Calculated properties

We ran PBEsol on HSE06 geometries on the gallium-carbon pair (Ga_Al–C_O) in sapphire (Al2O3) (charge 0, spin 1, about C1 symmetry, nucleus: O with 4 Al at 1.86 to 2.06 Å, 2.6 Å from the atom with the most spin) and found that its isotropic ¹⁷O hyperfine coupling a is -13.6 MHz, its axial ¹⁷O hyperfine coupling b (A∥ = a + 2b) is -5.53 MHz, its quadrupole coupling eQVzz/h of ¹⁷O is 2.38 MHz and its net spin on the atom (in its Voronoi cell) is 0.069 electrons. When Ag on Zn's site next to S on O's site in wurtzite ZnO (P63mc) (charge 0, spin 1/2, about C3v symmetry, nucleus: O with 4 Zn at 1.96 to 1.98 Å, 5.41 Å from the atom with the most spin, mean of 3 alike) is calculated with HSE06 hybrid DFT, the isotropic ¹⁷O hyperfine coupling a is -6.36 MHz, the axial ¹⁷O hyperfine coupling b (A∥ = a + 2b) is -2.50 MHz, the quadrupole coupling eQVzz/h of ¹⁷O is -0.57 MHz, the field-gradient asymmetry η is 0.43, the net spin on the atom (in its Voronoi cell) is 0.015 electrons and the net s spin on the atom (in its PAW sphere) is 0.001 electrons. When the tantalum-aluminum pair (Ta_Zr–Al_Zr) in baddeleyite (ZrO2) (charge -1, spin 1/2, about C1 symmetry, nucleus: O with 1 Al at 2.08 Å, 2 Zr at 2.15 to 2.46 Å and 1 Ta at 2.23 Å, 2.23 Å from the atom with the most spin) is calculated with HSE06 hybrid DFT, the isotropic ¹⁷O hyperfine coupling a is 0.19 MHz, the axial ¹⁷O hyperfine coupling b (A∥ = a + 2b) is -3.72 MHz, the quadrupole coupling eQVzz/h of ¹⁷O is 1.78 MHz, the field-gradient asymmetry η is 0.78, the net spin on the atom (in its Voronoi cell) is 0.032 electrons and the net p spin on the atom (in its PAW sphere) is 0.007 electrons. When the nitrogen-hafnium pair (N_O–Hf_Si) in α-quartz SiO2 (charge +1, spin 1, about C1 symmetry, nucleus: O with 2 Si at 1.59 to 1.62 Å, 2.72 Å from the atom with the most spin) is calculated with PBEsol on HSE06 geometries, the isotropic ¹⁷O hyperfine coupling a is 0.26 MHz, the axial ¹⁷O hyperfine coupling b (A∥ = a + 2b) is -3.40 MHz, the quadrupole coupling eQVzz/h of ¹⁷O is -4.86 MHz and the net spin on the atom (in its Voronoi cell) is 0.047 electrons.